DFT results

r²SCAN run on V5Ir4Pt in P4/mmm finished: cell length a = 2.727 Å, c lattice constant = 18.46 Å, density = 14.75 g/cm³, average distance from each atom to its closest neighbor = 2.656 Å, shortest nearest-neighbor distance = 2.640 Å
r²SCAN run on AlAuTa2 in Immm, Li replacing Au (Li_Au), 1 in 9 finished: cell length a = 3.908 Å, lattice constant b = 3.917 Å, c lattice constant = 8.745 Å, mean dopant–neighbour distance over the 12 closest atoms = 2.868 Å, change in average atomic volume = -0.140 %
r²SCAN run on Al3Ir in P6_3/mmc, Pd replacing Ir (Pd_Ir), 25% Pd finished: cell length a = 4.289 Å, c lattice constant = 7.724 Å, mean dopant–neighbour distance over the 11 closest atoms = 2.678 Å, change in average atomic volume = 0.580 %
r²SCAN run on BeP2 in C2/c, Co replacing P (Co_P) (site 1 of 5), 1 in 48 finished: cell length a = 10.04 Å, lattice constant b = 10.02 Å, c lattice constant = 7.916 Å, mean dopant–neighbour distance over the 4 closest atoms = 2.166 Å, change in average atomic volume = -0.332 %